Calculated properties

r2SCAN+rVV10 predicts that AlTh₂(101) surface (I4/mcm) has a work function Φ of 3.2 eV.
r2SCAN+rVV10 gives GaLa₆Si₂(110) surface (Immm) a work function Φ of 3.1 eV.
r2SCAN predicts that Ir₂Hf(201) surface (Cmmm) has a work function Φ of 4.0 eV.
r2SCAN gives Al₇Ag₂Ca₃(011̄2) surface (R3̄m) a work function Φ of 3.6 eV.